DFT results

* bare Ru(0001), C atom (bonded to N and 3 C; C-N 1.47 Å, C-C 1.53 Å) of intact adsorbed Mo(NtBu)2(NMe2)2, coverage 0.63 per nm²: r2SCAN+rVV10 (remark: partly dissociated, with a bond stretched by over 18%) vertical offset Δz from the highest non-H atom of the pre-adsorption surface 3.1 Å
* clean (10-10) surface of GaN, F atom (bonded to Si, and to Ga of the surface; F-Si 1.92 Å, F-surface Ga 1.92 Å) of intact adsorbed SiF4, surface coverage 1.01 nm⁻²: r2SCAN+rVV10 (remark: partly dissociated, with a bond stretched by over 18%) vertical offset Δz from the highest non-H atom of the pre-adsorption surface 1.8 Å
* clean NiSi(010) (Pnma setting, b the shortest axis), Ru atom (bonded to H and 6 C, and to 2 Si and Ni of the surface) of intact adsorbed RuCp2, surface coverage 0.89 nm⁻²: r2SCAN+rVV10 (remark: the thin slab distorts; the surface is metastable, as it has a lower form; partly dissociated, with a bond stretched by over 18%) vertical offset Δz from the highest non-H atom of the pre-adsorption surface 1.6 Å
* Cl/Si0.5Ge0.5(100)-(2×1) with two Cl per dimer, one on each atom, Cl atom (bonded to Si of the surface; Cl-surface Si 2.06 Å) of reacted Cl2 (split into 2 × Cl (on Si)), surface coverage 0.82 nm⁻²: r2SCAN+rVV10 (remark: one random arrangement of the alloy; other products may be lower) vertical offset Δz from the highest non-H atom of the pre-adsorption surface 0.1 Å